With HSE06 on HSE06+D3(BJ) geometries, we obtain for a Mo atom (bonded to 5 S at 2.35 to 2.39 Å; 2.3 Å from the defect's centre; 3.0 Å into the monolayer MoS2 from the other interface) at an S vacancy (charge 0; 1.5 Å into the monolayer MoS2 from the interface) in a stack of amorphous SiO<sub>2</sub> film on a monolayer of MoS<sub>2</sub> (remark: one small model of the interface; includes a wider rearrangement of the stack; atoms move off their sites) an IAO partial charge on Mo in the ground state of 0.38 e. Calculations on CH<sub>2</sub>CNCCH on the Co/Si-terminated (110) surface of CoSi<sub>2</sub> with rev-vdW-DF2 (remark: this method missed its lab check) yield a chemisorption or physisorption energy (negative if bound) of -4.13 eV and a formation energy referenced to gas-phase CH<sub>4</sub>, NH<sub>3</sub> and H<sub>2</sub> of 5.24 eV.